Simulation summary

Compound, Case, Method, Mean bond length from Ru to the ligand's ring N [Å], Mean bond length from Ru to water [Å], Number of hydrogen bonds donated to the outer waters, Number of hydrogen bonds accepted from the outer waters
aqueous [Ru(C3H4N2)3(H2O)3]³⁺, "octahedral, doublet, ligand bound by 3 ring N, protonated at ring N ×3; ligand, in any protonation state: imidazole", B3LYP-D4/C-PCM with 12 explicit outer waters, 2.036, 2.097, 8, 0.00